formula & symmetry & system & theory & remark & highest phonon wavenumber at q = 0 (without LO–TO splitting) [cm⁻¹] \\
\hline
Sc3InO & No. 221 & - & BEEF-vdW & without LO-TO splitting & 434 \\
BaMgPd2Zn2 & No. 164 & - & GAM & without LO-TO splitting & 229 \\
Cs2LiAg3F6 & No. 5 & in the Cs2Na3LiF6 lattice & r²SCAN & without LO-TO splitting & 525 \\
CaLa2Ga3 & No. 123 & - & LDA & without LO-TO splitting & 183 \\
NiCu3Ag2 & No. 164 & +2% [0001] uniaxial strain, lateral dimensions fixed & HSE06 & without LO-TO splitting & 238 \\
Cd3HgSb4As4 & No. 160 & +4.5% (0001) biaxial strain, out-of-plane dimension fixed & PBEsol & without LO-TO splitting & 160 \\
NiAs-type PtSn & No. 194 & - & HISS & without LO-TO splitting & 198 \\
Al4BAs3Sb2 & No. 160 & under 0.5 GPa & PET-OMat-S (machine-learned potential) & without LO-TO splitting & 597 \\
Ag5Cu & No. 123 & - & PBEsol & without LO-TO splitting & 202 \\
ordered HgSe0.5Te0.5 & No. 160 & +4.5% (11-20) biaxial strain, out-of-plane dimension fixed & r²SCAN & without LO-TO splitting & 145 \\
NbV3Pd8 & No. 12 & - & r²SCAN & without LO-TO splitting & 228 \\
cubic perovskite BaMoO3 & No. 221 & uniaxial strain ε = -2% along [111] & HSE06 & without LO-TO splitting & 559 \\
V3GaO8 & No. 8 & uniaxial strain ε = -2.4% along [010] & SevenNet-l3i5 (machine-learned potential) & without LO-TO splitting & 870 \\
Ca3FeNb2O9 & No. 164 & - & r²SCAN & without LO-TO splitting & 826 \\
Ba2N2H & No. 15 & - & PBEsol & without LO-TO splitting & 1333 \\
Ta3W2Mo & No. 156 & - & PBEsol & without LO-TO splitting & 232 \\